Calculated properties

Calculations on AlMoCo2 (Cmmm) with GGA-PBEsol yield a density of states within about 0.2 eV of the Fermi level of 0.769 states/eV per atom and a mean Fermi velocity of 2.822 10⁵ m/s.

Calculations on a sheet of PtTe2 (+0.75% uniaxial strain along a shortest lattice vector) with GGA-PBEsol (remark: doubtful) yield an electron effective mass of 0.20 electron masses.

Calculations on ordered Sn0.5Si0.5O2 (C222_1) with GGA-PBE yield a volume of 17 Å³ per atom.

Calculations on WSSe (P-3m1) (uniaxial ε_[1-100] = +2.4%, ε_⊥ = 0) with PBE+D3(BJ) yield a mean distance to the nearest neighbour of 2.455 Å, a shortest distance from S to its first shell of neighbours of 2.416 Å and a longest distance from S to its first shell of neighbours of 2.432 Å.